| compound | system | functional | remark | result |
|---|---|---|---|---|
| perovskite-phase SrTiO3 with Hf occupying 3 of the Ti sites in 8 formula units | one quasi-random cell, stress-free, space group P1, pseudocubic axes a ≤ b ≤ c, single domain at 0 K and fixed strain | GGA-PBEsol | the same calculation in r2SCAN+rVV10 missed its lab check; the cell is polar, so this may be a frozen ferroelectric's response; omits the quantum motion that keeps real SrTiO3 non-polar | lowest principal static permittivity 54.3; middle principal static permittivity 70.2; highest principal static permittivity 73.4 |
| low-density a-InGaZnO4 model with ρ = 5.53 g·cm⁻³ | In atom (neighbours O at 2.10, 2.17 and 2.28 Å; nearest metal Zn at 3.33 Å; 2.19 Å from the defect) with the most spin in its sphere at an O vacancy holding one H (charge 0; as H on metal; the missing O was bonded to 2 In and 1 Zn; nearest metals Zn at 1.9 Å, In at 2.2 Å, In at 2.2 Å, In at 3.2 Å and Zn at 3.2 Å) | HSE06 on r2SCAN geometries | a learned potential made the glass; it may ionize in a larger cell; this form is never the stable one in HSE06 | net s spin on the atom (in its PAW sphere) 0.306 electrons; net p spin on the atom (in its PAW sphere) 0.075 electrons; net d spin on the atom (in its PAW sphere) -0.001 electrons |